Calculated properties

Task: estimate the r²SCAN result for Nb6GaBi (space group #200).
Answer: enthalpy of formation -0.11 eV/atom

Task: estimate the HSE06 result for Ni4ZnGaN2 (space group P-6m2).
Answer: enthalpy of formation 0.24 eV/atom

Q: What does r2SCAN+D3(BJ) give for ScBi3Sb2S9 (space group #156)?
A: The enthalpy of formation is -0.69 eV/atom.

Task: estimate the rev-vdW-DF2 result for Ni2Ag3 (space group #139) (remark: doubtful: it includes the strain energy of another functional's geometry).
Answer: enthalpy of formation 0.12 eV/atom

Q: What does MACE-MPA-0 (machine-learned potential) give for Cr2Ru (space group #164)?
A: The enthalpy of formation is 0.15 eV/atom.

Task: estimate the PBEsol result for Au3Cu (space group #11).
Answer: enthalpy of formation -0.02 eV/atom
As measured, Au3Cu (phase not stated) has a formation enthalpy of -16.1 kJ/mol (298 K).

Task: estimate the r2SCAN+SOC result for Cu9Hg2Ge (space group #123).
Answer: enthalpy of formation 0.07 eV/atom

Q: What does MACE-MPA-0 (machine-learned potential) give for CoInAl4 (space group #6)?
A: The enthalpy of formation is -0.03 eV/atom.

Q: What does SevenNet-l3i5 (machine-learned potential) give for Y3Cu2In3 (space group #189)?
A: The enthalpy of formation is -0.44 eV/atom.

Q: What does optB86b-vdW give for Mg2PdGaO6 (space group #146) (remark: doubtful: it includes the strain energy of another functional's geometry)?
A: The enthalpy of formation is -1.81 eV/atom.

Q: What does PBEsol give for CsNa2P (space group #166)?
A: The enthalpy of formation is -0.26 eV/atom.

Q: What does HSE06 give for Sc4IrCu3 (space group #123)?
A: The enthalpy of formation is -0.52 eV/atom.

Q: What does HSE06 give for Cd2Zn3Ga3 (space group #155)?
A: The enthalpy of formation is 0.09 eV/atom.

Task: estimate the PBEsol result for ZrCo2Al (space group #221).
Answer: enthalpy of formation -0.44 eV/atom

Task: estimate the rev-vdW-DF2 result for ordered SnS0.5Se1.25Te0.25 (space group #156).
Answer: enthalpy of formation -0.33 eV/atom

Q: What does LDA give for HfNi6Ge6 (space group #191) (remark: doubtful: it includes the strain energy of another functional's geometry)?
A: The enthalpy of formation is -0.43 eV/atom.

Task: estimate the PET-OMat-S (machine-learned potential) result for SrMnAgP (space group #129).
Answer: enthalpy of formation -0.57 eV/atom

Q: What does PBEsol give for NiCuO6 (space group R-3)?
A: The enthalpy of formation is 0.19 eV/atom.

Task: estimate the rSCAN result for Ga2BPAs2 (space group #44) (remark: doubtful: it includes the strain energy of another functional's geometry).
Answer: enthalpy of formation -0.25 eV/atom

Task: estimate the rev-vdW-DF2 result for ordered PtSe1.8Te0.2 (space group #8).
Answer: enthalpy of formation -0.37 eV/atom

Task: estimate the SevenNet-0 (machine-learned potential) result for BaHgCu2P2 (space group #164) (remark: doubtful: it relaxed to a cell whose proportions differ from the given one's by over 8%).
Answer: enthalpy of formation -0.28 eV/atom

Task: estimate the HSE06 result for WTe3Se8 (space group #166) (remark: doubtful: it includes the strain energy of another functional's geometry).
Answer: enthalpy of formation 0.01 eV/atom

Task: estimate the PET-MAD-S 1.6 (machine-learned potential) result for Cs2HfF4I2 (space group #139).
Answer: enthalpy of formation -3.04 eV/atom

Q: What does vdW-DF3-opt1 give for RuRh8 (space group I4/mmm) (remark: doubtful: it includes the strain energy of another functional's geometry)?
A: The enthalpy of formation is 0.00 eV/atom.